First-principles data

MgHg4Te5 (I-4)
functional: r2SCAN meta-GGA
shear modulus: 14 GPa
Young's modulus: 37 GPa